First-principles data

trigonal Fe-Al compound Fe2Al (P-3m1), (0001)-oriented surface, 10.2 Å slab by r2SCAN -> magnetization M 1.7 μ_B/atom